Simulation summary

I41md NbP(101) on Pnma TaVO5(010) / r2SCAN+rVV10 / shortest distance across 2.08 Å / interface dipole -1.63 eV
InOCl/InSe vdW heterojunction / r2SCAN+rVV10 with HSE06 band edges / electron barrier from the lower sheet into the upper -0.376 eV
Bi₂TeO₆ (110)/Si₃Ge (210) [diamond structure (310)] interface / r2SCAN+rVV10 / work of separation 3.84 J/m² / shortest distance across 1.61 Å / interface dipole 0.174 eV
ZnTe/MgSeTe (Te content 56.25%) heterojunction, coherently strained to (110)-oriented ZnTe / HSE06 + SOC / electron barrier from the first layer into the second -0.0297 eV / hole barrier from the first layer into the second 0.890 eV / calculated first layer's gap 1.99 eV / calculated second layer's gap 2.85 eV
Pbca PdSe2(001) on F-43m BAs(110) / r2SCAN+rVV10 / work of separation 0.567 J/m² / shortest distance across 2.00 Å / interface dipole -0.249 eV
C2/m Ni3Sn4(001) on P6/mmm NdGa2(0001), fit 2 / r2SCAN+rVV10 / work of separation 2.46 J/m² / shortest distance across 2.63 Å / contact potential 0.773 eV
YSi (010)/TaRuSb (110) interface / r2SCAN+rVV10 (remark: this method failed a lab check: work of separation) / work of separation 2.29 J/m²
AlGa₆La₂ (Amm2) / DFT (r2SCAN) / volume 23.0 Å³ per atom
P6422 TaSi2(10-10) on I4/mmm Rb2CaH4(001) / r2SCAN+rVV10 / shortest distance across 1.91 Å / interface dipole 2.84 eV
ZnCN2 (I-42d) / HSE06 with spin-orbit coupling where it matters, averaged at 300 K, over all directions / mean hole mass in HSE06 2.13 mₑ
ScOBr/CdPSe₃ vdW heterojunction / r2SCAN+rVV10 with HSE06 band edges (remark: this method failed a lab check: barrier for holes) / hole barrier from the lower sheet into the upper 1.89 eV
P63/mmc Ti2AlC(0001) on Pnnm InS(101) / r2SCAN+rVV10 (remark: this method failed a lab check: work of separation) / work of separation 3.74 J/m²